r²SCAN+U predicts that LuFe2O4 (lutetium iron oxide) in Pm, No. 6 has a bulk modulus B of 166 GPa. Experiment gives it a bulk modulus of 170 GPa (M2 monoclinic Pm high-pressure form, powder, 298 K, high-pressure phase, extrapolated to zero pressure, synchrotron XRD).
DFT (r2SCAN) predicts that Sc3AgC (scandium silver carbide) in R-3c, No. 167 has a formation energy per atom of -0.47 eV/atom.
DFT (r2SCAN) predicts that the Y-Ni-Ga compound Y3Ni3Ga8 in Cm, No. 8 has an Y 4d electron count per atom (filled states) of 2.2, a centre of gravity of the occupied Y 4d states with respect to the Fermi energy of -2.52 eV, a Ni 3d electron count per atom (filled states) of 8.9, a centre of gravity of the occupied Ni 3d states with respect to the Fermi energy of -1.99 eV, a Ga 4s electron count per atom (filled states) of 1.1 and a centre of gravity of the occupied Ga 4s states with respect to the Fermi energy of -6.53 eV.
DFT (r2SCAN) gives SbP2O7 in P2_1/c, No. 14 a conduction-band effective mass of 2.20 m₀.